CaF2 (Fm-3m), point defect Pt_Ca
functional: HSE
remark: this charge state isn't settled
nearest-neighbour Pt–F distance, charge state +2: 1.94 Å
platinum displacement from the lattice site in the +2 charge state: 0.01 Å
nearest-neighbour Pt–F distance, charge state +1: 1.99 Å
platinum displacement from the lattice site in the +1 charge state: 0.00 Å
nearest-neighbour Pt–F distance, charge state 0: 1.96 Å
platinum displacement from the lattice site in the 0 charge state: 1.22 Å